Simulation summary

[r²SCAN ΔSCF on HSE06 geometries] HfO2 on Si(001), Si atom (bonded to 1 O at 1.72 Å and 2 Si at 2.40 to 2.42 Å; 2.1 Å from the defect's centre; 0.3 Å into the Si from the interface) at an O vacancy with added 2 H (charge +2; 1.4 Å into the amorphous HfO2 from the interface) in a stack (remark: atoms' shifts narrowly missed their lab check; one small model of the interface; the passivant doesn't stay bonded at the defect; the frozen core made Si's shifts 12% too large in test molecules): Si 2p binding energy shift with respect to the same atom without the defect = -0.56 eV
[HSE06 ΔSCF] amorphous Hf0.5Zr0.5O2 on an amorphous SiO2 substrate, Si atom (bonded to 1 H at 1.43 Å and 3 O at 1.60 to 1.64 Å; bonded to the added H; 3.0 Å into the amorphous SiO2 from the interface) at interstitial H (charge -1; 2.5 Å into the amorphous SiO2 from the interface) in a stack (remark: atoms' shifts narrowly missed their lab check; one small model of the interface; the frozen core made Si's shifts 12% too large in test molecules; not converged with the cell's size): Si 2p binding energy shift with respect to the same atom without the defect = -1.01 eV
[HSE06 ΔSCF on r²SCAN geometries] Ge-I, complex formed by Si on a lattice site and Bi on a lattice site, at the measured lattice, charge +1, atom: Si with 3 Ge at 2.39 Å and 1 Bi at 2.64 Å, part of the defect (remark: such values missed their lab check; one k-point can split like atoms by about 0.3 eV; the frozen core may make Si's shifts 10 to 20% too large): Si 2p core-level binding energy shift relative to substitutional Si on the Ge site in charge state 0 = 0.36 eV
[r²SCAN ΔSCF on HSE06 geometries] structural model 3 of SiO2 on (001)-oriented Si, Si atom (bonded to 4 Si at 2.43 to 2.51 Å; 1.8 Å from the defect's centre; 3.4 Å into the Si from the interface) at a Si vacancy with added H (charge 0; spin moment 1 μB; 3.0 Å into the Si from the interface) in a stack (remark: atoms' shifts narrowly missed their lab check; one small model of the interface; the mean of any spin-split line; atoms move off their sites; the frozen core made Si's shifts 12% too large in test molecules): Si 2p binding energy shift with respect to the average in the interior of defect-free silicon = 0.19 eV
[HSE06 ΔSCF] monoclinic-phase (001) HfO2 on top of a-SiO2, Si atom (bonded to 3 O at 1.70 to 1.91 Å; 0.0 Å from the defect's centre; 1.4 Å into the amorphous SiO2 from the interface) at a regular Si atom (as a self-trapping site) (charge -2; 1.4 Å into the amorphous SiO2 from the interface) in a stack (remark: atoms' shifts narrowly missed their lab check; one small model of the interface; atoms move off their sites; the frozen core made Si's shifts 12% too large in test molecules): Si 2p binding energy shift with respect to the same atom without the defect = -1.96 eV
[PBEsol ΔSCF on HSE06 geometries] fully strained Si0.75Ge0.25 on Si(001), Si atom (bonded to 3 Si at 2.36 to 2.50 Å; 2.0 Å from the defect's centre; 7.8 Å into the Si from the other interface) at a Si vacancy (charge 0; 7.5 Å into the Si from the interface) in a stack (remark: atoms' shifts narrowly missed their lab check; one small model of the interface; the frozen core made Si's shifts 12% too large in test molecules): Si 2p binding energy shift with respect to the same atom without the defect = -0.07 eV, initial-state Si 2p binding energy shift relative to the same atom in the defect-free structure = 0.41 eV, screening part of the defect-induced Si 2p core-level shift (same atom, with vs. without the defect) = -0.48 eV
[r²SCAN ΔSCF on HSE06 geometries] HfO2 on SiO2/Si(001), Si atom (bonded to 1 F at 1.60 Å, 1 O at 1.62 Å and 2 Si at 2.33 to 2.34 Å; bonded to the added F; 0.5 Å into the Si from the Si/SiO2 interface at the channel's lower face) at a Si dangling bond (backed by two Si and one O) with added F (charge 0; 0.1 Å into the amorphous SiO2 from the Si/SiO2 interface at the channel's lower face) in a stack (remark: atoms' shifts narrowly missed their lab check; one small model of the interface; the frozen core made Si's shifts 12% too large in test molecules): Si 2p binding energy shift with respect to the average in the interior of defect-free silicon = 1.95 eV
[PBEsol ΔSCF on HSE06 geometries] SiO2 with an underlying Si3N4 layer, Si atom (bonded to 3 O at 1.65 to 1.67 Å and 1 Si at 2.38 Å; 1.4 Å from the defect's centre; 1.6 Å into the amorphous SiO2 from the interface) at an O vacancy (charge 0; 0.4 Å into the amorphous SiO2 from the interface) in a stack (remark: atoms' shifts narrowly missed their lab check; one small model of the interface; the frozen core made Si's shifts 12% too large in test molecules): Si 2p binding energy shift with respect to the same atom without the defect = -0.74 eV, initial-state Si 2p binding energy shift relative to the same atom in the defect-free structure = -0.27 eV, screening part of the defect-induced Si 2p core-level shift (same atom, with vs. without the defect) = -0.47 eV
[HSE06 ΔSCF] SiO2 on the {0001} faces of 4H-SiC, Si atom (bonded to 3 O at 1.63 to 1.64 Å and 1 Si at 2.41 Å; 1.4 Å from the defect's centre; 2.6 Å into the amorphous SiO2 from the interface at the Si face (0001) of 4H-SiC) at an O vacancy (charge 0; 2.7 Å into the amorphous SiO2 from the interface at the Si face (0001) of 4H-SiC) in a stack (remark: atoms' shifts narrowly missed their lab check; one small model of the interface; the frozen core made Si's shifts 12% too large in test molecules; includes this model's interface dipole): Si 2p core-level shift (CLS) referenced to the average binding energy inside the 4H-SiC with the defect absent = 1.67 eV
[PBEsol ΔSCF on HSE06 geometries] Si3N4/Al0.25Ga0.75N system (polar Al0.25Ga0.75N orientations), Si atom (bonded to 2 N at 1.79 to 1.82 Å, 1 Si at 2.33 Å and 1 Ga at 2.40 Å; 1.1 Å from the defect's centre; 1.6 Å into the amorphous Si3N4 from the interface at the metal face (0001) of Al0.25Ga0.75N) at an N vacancy (charge -1; 1.2 Å into the amorphous Si3N4 from the interface at the metal face (0001) of Al0.25Ga0.75N) in a stack (remark: atoms' shifts narrowly missed their lab check; one small model of the interface; the frozen core made Si's shifts 12% too large in test molecules): E_B − ⟨E_B⟩ for Si 2p (average taken inside the amorphous Si3N4 without the defect) = -1.93 eV, initial-state (IS) core-level shift ΔE_IS of Si 2p, with the mean binding energy inside the defect-free amorphous Si3N4 taken as zero = -1.28 eV, Si 2p binding energy shift arising from final-state effects, relative to the average line inside the amorphous Si3N4 in the absence of the defect = -0.65 eV
[PBEsol ΔSCF on HSE06 geometries] amorphous SiO2 on amorphous InGaZnO4 (model 2), Si atom (bonded to 4 O at 1.58 to 1.77 Å; 3.1 Å from the defect's centre; 5.5 Å into the amorphous SiO2 from the interface) at an O vacancy with added H (charge +3; 4.6 Å into the amorphous SiO2 from the interface) in a stack (remark: atoms' shifts narrowly missed their lab check; one small model of the interface; includes a wider rearrangement of the stack; atoms move off their sites; the passivant doesn't stay bonded at the defect; a final state kept from drawing electrons into an empty level; the frozen core made Si's shifts 12% too large in test molecules): E_B − ⟨E_B⟩ for Si 2p (average taken inside the amorphous SiO2 without the defect) = 2.57 eV, initial-state (IS) core-level shift ΔE_IS of Si 2p, with the mean binding energy inside the defect-free amorphous SiO2 taken as zero = 2.74 eV, Si 2p binding energy shift arising from final-state effects, relative to the average line inside the amorphous SiO2 in the absence of the defect = -0.17 eV
[PBEsol ΔSCF on r²SCAN geometries] 4H-CSi (P63mc), complex formed by Si on the C site and S on the C site, 4H polytype, charge +2, on the C site with 4 Si at 1.89 Å, atom: Si with 4 Si at 2.13 to 2.16 Å, part of the defect (remark: such values missed their lab check; the frozen core may make Si's shifts 10 to 20% too large): ΔE_B(Si 2p) relative to the perfect-crystal Si site average = -1.96 eV
[PBEsol ΔSCF on r²SCAN geometries] amorphous SiO2 sandwiched between Ru(0001) electrodes with 1.1 additional O atoms/nm², Si atom (bonded to 3 O at 1.61 to 1.67 Å and 1 Si at 2.51 Å; 1.2 Å from the defect's centre; 3.5 Å into the amorphous SiO2 from the electrode's outer plane) at an O vacancy (3.8 Å into the amorphous SiO2 from the electrode's outer plane) in a stack (remark: atoms' shifts narrowly missed their lab check; one small model of the interface; the frozen core made Si's shifts 12% too large in test molecules): Si 2p binding energy shift with respect to the same atom without the defect = -0.79 eV, initial-state Si 2p binding energy shift relative to the same atom in the defect-free structure = -0.36 eV, screening part of the defect-induced Si 2p core-level shift (same atom, with vs. without the defect) = -0.43 eV
[HSE06 ΔSCF] HfO2/SiO2 on s-Si0.75Ge0.25(001) (pseudomorphic to Si), Si atom (bonded to 2 O at 1.64 to 1.67 Å and 2 Si at 2.34 to 2.39 Å; bonded to the added O; 0.4 Å into the Si0.75Ge0.25 from the Si0.75Ge0.25/SiO2 interface at the channel's upper face) at an O vacancy with added H and OH (charge 0; 0.2 Å into the amorphous SiO2 from the Si0.75Ge0.25/SiO2 interface at the channel's upper face) in a stack (remark: atoms' shifts narrowly missed their lab check; one small model of the interface; the alloy is an ordered stand-in; the frozen core made Si's shifts 12% too large in test molecules): shift in the silicon 2p core-electron binding energy from its mean inside the pristine Si0.75Ge0.25 = 1.91 eV
[r²SCAN ΔSCF on HSE06 geometries] Si4O5N2 on (001) silicon, Si atom (bonded to 1 O at 1.62 Å, 2 N at 1.70 to 1.78 Å and 1 Cl at 2.07 Å; bonded to the added Cl; 4.1 Å into the amorphous Si4O5N2 from the interface) at a Si dangling bond (backed by two N and one O) with added Cl (charge 0; 4.2 Å into the amorphous Si4O5N2 from the interface) in a stack (remark: atoms' shifts narrowly missed their lab check; one small model of the interface; the frozen core made Si's shifts 12% too large in test molecules): Si 2p binding energy shift with respect to the same atom without the defect = 0.86 eV
[PBEsol ΔSCF on HSE06 geometries] SiO2 film on the GaN(1-100) substrate, Si atom (bonded to 2 O at 1.60 to 1.61 Å, 1 N at 1.84 Å and 1 Si at 2.48 Å; 1.5 Å from the defect's centre; 0.9 Å into the amorphous SiO2 from the interface) at an O vacancy (charge 0; 1.4 Å into the amorphous SiO2 from the interface) in a stack (remark: atoms' shifts narrowly missed their lab check; one small model of the interface; the frozen core made Si's shifts 12% too large in test molecules): E_B − ⟨E_B⟩ for Si 2p (average taken inside the amorphous SiO2 without the defect) = -1.38 eV, initial-state (IS) core-level shift ΔE_IS of Si 2p, with the mean binding energy inside the defect-free amorphous SiO2 taken as zero = -0.34 eV, Si 2p binding energy shift arising from final-state effects, relative to the average line inside the amorphous SiO2 in the absence of the defect = -1.04 eV
[r²SCAN ΔSCF on HSE06 geometries] Si2N2O on Si(001), Si atom (bonded to 1 N at 1.76 Å and 3 Si at 2.35 to 2.47 Å; 1.3 Å from the defect's centre; 0.7 Å into the Si from the interface) at an O vacancy (charge 0; 0.5 Å into the amorphous Si2N2O from the interface) in a stack (remark: atoms' shifts narrowly missed their lab check; one small model of the interface; the frozen core made Si's shifts 12% too large in test molecules): Si 2p binding energy shift with respect to the same atom without the defect = -0.61 eV
[HSE06 ΔSCF on r²SCAN geometries] HfZrO4 (Pc), C on O's site next to Si on Hf's site, polar orthorhombic phase, Hf and Zr in alternate (001) planes, charge +2, on the O site with 2 Hf at 2.12 to 2.24 Å and 2 Zr at 2.15 to 2.26 Å, atom: Si with 4 O at 1.69 to 1.90 Å and 1 C at 1.87 Å, part of the defect (remark: such values missed their lab check; the frozen core may make Si's shifts 10 to 20% too large): Si 2p core-level binding energy shift relative to substitutional Si on the Hf site in charge state 0 = -0.53 eV
[HSE06 ΔSCF on r²SCAN geometries] wurtzite GaN, complex formed by Si on the Ga site and Ca on the Ga site, charge 0, atom: Si with 4 N at 1.72 to 1.80 Å, part of the defect (remark: such values missed their lab check; the frozen core may make Si's shifts 10 to 20% too large): Si 2p core-level binding energy shift relative to substitutional Si on the Ga site in charge state +1 = -0.58 eV
[r²SCAN ΔSCF] monoclinic O2Zr (P21/c), complex formed by Si on the Zr site and Hf on the Zr site, charge 0, atom: Si with 4 O at 1.64 to 1.71 Å, part of the defect (remark: such values missed their lab check; the frozen core may make Si's shifts 10 to 20% too large): Si 2p core-level binding energy shift relative to substitutional Si on the Zr site in charge state 0 = 0.03 eV, Si 2p initial-state CLS vs. Si_Zr (q = 0) = 0.03 eV, Si 2p XPS shift due to final-state effects (referenced to silicon substituting for zirconium in the 0 charge state) = 0.00 eV
[PBEsol ΔSCF on HSE06 geometries] fully strained Si0.5Ge0.5 on Si(001), Si atom (bonded to 2 Si at 2.38 Å and 1 Ge at 2.56 Å; 2.0 Å from the defect's centre; 0.7 Å into the Si from the interface) at a Si vacancy (charge -1; spin moment 1 μB; 0.7 Å into the Si0.5Ge0.5 from the interface) in a stack (remark: atoms' shifts narrowly missed their lab check; one small model of the interface; the mean of any spin-split line; includes a move of the unpaired electrons, which photoemission may not show; the frozen core made Si's shifts 12% too large in test molecules; includes this model's interface dipole): shift in the silicon 2p core-electron binding energy from its mean inside the pristine Si0.5Ge0.5 = -0.11 eV
[PBEsol ΔSCF on HSE06 geometries] SiO2 on Si0.75Ge0.25(001) strained to Si, Si atom (bonded to 3 Si at 2.37 to 2.38 Å; 3.8 Å from the defect's centre; 1.7 Å into the Si0.75Ge0.25 from the interface) at a Si vacancy (charge 0; 2.0 Å into the Si0.75Ge0.25 from the interface) in a stack (remark: atoms' shifts narrowly missed their lab check; one small model of the interface; the alloy is an ordered stand-in; atoms move off their sites; the frozen core made Si's shifts 12% too large in test molecules): shift in the silicon 2p core-electron binding energy from its mean inside the pristine Si0.75Ge0.25 = -0.59 eV, Si 2p binding energy shift due to initial-state effects, relative to the line averaged over the Si0.75Ge0.25 interior before the defect is introduced = -0.54 eV, core-hole screening term in the silicon 2p photoemission shift from the mean line inside the Si0.75Ge0.25 before the defect is introduced = -0.05 eV
[PBEsol ΔSCF on HSE06 geometries] pseudomorphic Ge on Si(001), Si atom (bonded to 1 H at 1.65 Å, 2 Si at 2.33 Å and 2 Ge at 2.37 to 2.57 Å; bonded to the added H; 1.0 Å into the Si from the interface) at interstitial H (charge -1; 1.9 Å into the Si from the interface) in a stack (remark: atoms' shifts narrowly missed their lab check; one small model of the interface; the frozen core made Si's shifts 12% too large in test molecules): Si 2p binding energy shift with respect to the average in the interior of defect-free silicon = -0.35 eV, initial-state component of the Si 2p binding-energy shift, referenced to the average peak position inside the pristine silicon = -0.32 eV, ΔBE(Si 2p), final-state term, w.r.t. mean line inside defect-free Si = -0.03 eV
[r²SCAN ΔSCF on HSE06 geometries] Hf0.5Zr0.5O2 on SiO2/Si(001), Si atom (bonded to 4 O at 1.59 to 1.69 Å; 2.5 Å from the defect's centre; 0.9 Å into the amorphous SiO2 from the SiO2/Hf0.5Zr0.5O2 interface nearest the channel's lower face) at interstitial H (charge -1; 1.6 Å into the amorphous Hf0.5Zr0.5O2 from the SiO2/Hf0.5Zr0.5O2 interface nearest the channel's lower face) in a stack (remark: atoms' shifts narrowly missed their lab check; one small model of the interface; includes a wider rearrangement of the stack; the frozen core made Si's shifts 12% too large in test molecules; includes this model's interface dipole): Si 2p binding energy shift with respect to the average in the interior of defect-free silicon = 3.79 eV
[PBEsol ΔSCF on HSE06 geometries] amorphous Al2O3 on an amorphous SiO2 substrate, Si atom (bonded to 3 O at 1.62 to 1.63 Å and 1 Si at 2.44 Å; 1.2 Å from the defect's centre; 5.6 Å into the amorphous SiO2 from the interface) at an O vacancy (charge 0; 4.8 Å into the amorphous SiO2 from the interface) in a stack (remark: atoms' shifts narrowly missed their lab check; one small model of the interface; the frozen core made Si's shifts 12% too large in test molecules): E_B − ⟨E_B⟩ for Si 2p (average taken inside the amorphous SiO2 without the defect) = -0.50 eV, initial-state (IS) core-level shift ΔE_IS of Si 2p, with the mean binding energy inside the defect-free amorphous SiO2 taken as zero = -0.03 eV, Si 2p binding energy shift arising from final-state effects, relative to the average line inside the amorphous SiO2 in the absence of the defect = -0.47 eV
[HSE06 ΔSCF on r²SCAN geometries] cubic BN (F-43m), complex formed by Si on the B site and C on the N site, charge 0, atom: Si with 1 C at 1.69 Å and 3 N at 1.70 Å, part of the defect (remark: such values missed their lab check; the frozen core may make Si's shifts 10 to 20% too large): Si 2p core-level binding energy shift relative to substitutional Si on the B site in charge state +1 = -1.85 eV